Simulation summary

r2SCAN predicts that orthorhombic CaYO(BO3) (Pnma, orthorhombic) has a volume of 12.8 Å³/atom.

r2SCAN gives orthorhombic ordered Cs0.5Na0.5F (Pna21, orthorhombic) a calculated least direct gap of 5.91 eV.

r²SCAN+rVV10 predicts that orthorhombic sodium scandium iodide (NaScI4) (Cmcm, orthorhombic) has a density of 3.84 g/cm³, an energy above competing phases of 125 meV/atom and a cohesive energy of 3.18 eV/atom.

r2SCAN gives Mn2Pt3(CN)6 (P-31m) a density of 5.83 g/cm³, a cohesive energy of 5.71 eV/atom and a states at Fermi level of 0.069 per eV per atom.

r²SCAN+rVV10 predicts that orthorhombic sodium lithium bismuth fluoride (Na2LiBiF6) (Pmn21, orthorhombic) has a density of 4.85 g/cm³, an energy above competing phases of 63 meV/atom and a cohesive energy of 4.03 eV/atom.

PBE predicts that tetragonal lithium manganese copper nitride (LiMn2CuN) (P4/mmm, tetragonal) has a largest atomic moment of 2.15 μB, a magnetisation of 0.00 T, a size of the spin polarisation at Fermi level of 0.0 % and a lead of parallel spins over the best other order of -125 meV per magnetic atom.

r2SCAN predicts that orthorhombic scandium tungsten osmium boride (ScW3OsB5) (Cmcm, orthorhombic) (without spin polarization) has a formation energy of -0.46 eV/atom.

r2SCAN gives cubic intermetallic PdAlSn (F-43m, cubic) a magnetic moment of 0.00 μB/atom.

r2SCAN gives tetragonal Li4BN2(N3) (P4/mmm, tetragonal) a density of 1.46 g/cm³, an energy above competing phases of 47 meV/atom and a cohesive energy of 4.26 eV/atom.

HSE06 predicts that trigonal iron rhenium oxide (FeRe2O8) (P-3m1, trigonal) has a band gap by HSE06 of 1.47 eV.

PBE gives cubic intermetallic NiBe (Pm-3m, cubic) a shear modulus of 52 GPa and a Young's modulus of 141 GPa. In the lab, it shows a Young's modulus of 186 GPa (B2).

r2SCAN gives HfMoSn4 (F222) a formation energy of -0.05 eV/atom.

r2SCAN gives tetragonal intermetallic ZrIr4Be (I4/mmm, tetragonal) a density of 17.28 g/cm³, an energy above competing phases of 12 meV/atom, a cohesive energy of 7.05 eV/atom and a states at Fermi level of 0.48 per eV per atom.

r²SCAN+rVV10 gives rhombohedral Al3V(OH)12 (R-3, rhombohedral) (remark: the magnetic order is undecided) a magnetic moment of 0.07 μB/atom.

r2SCAN gives hexagonal yttrium cobalt iodide (Y2Co2I) (P63/mmc, hexagonal) a density of 5.99 g/cm³, an energy above competing phases of -25 meV/atom, a cohesive energy of 4.38 eV/atom and a states at Fermi level of 0.38 per eV per atom.

r²SCAN+rVV10 gives HgF (I4/mmm) a density of 10.26 g/cm³ and a cohesive energy of 2.19 eV/atom. Experiment gives HgF (I4/mmm) a density of 8.73 g/cm³.